Computed values

clean copper (111) surface, reaction [C6H6N]* + Hf(MeCp)2Me(OMe) → Me* + [C6H6N]Hf(MeCp)2(OMe) (Hf(MeCp)2Me(OMe) = methoxo(methyl)bis(methylcyclopentadienyl)hafnium) at a full inhibitor layer of aniline (bound by aniline → C6H6N* + ½ H2; 5.4 per nm²), less one molecule per cell,, supercell area of 1.48 nm² / r²SCAN+rVV10 (remark: not checked against measurements; a surface atom is drawn up, over an unknown barrier; from a constrained structure, not a true saddle; the top may be a constrained point on the way into the layer) / E<sub>TS</sub> − E(separated reactants) 1.81 eV